Simulation summary

Pb2Sn2SeTe3 (R3m), -1% biaxial strain in the (0001) plane | HLE16 | calculated minimum vertical band gap: 1.068 eV
TaP4 (C2/c) | r²SCAN | near-Fermi-level density of states (DOS, window half-width ≈ 0.2 eV): 0.354 states/eV per atom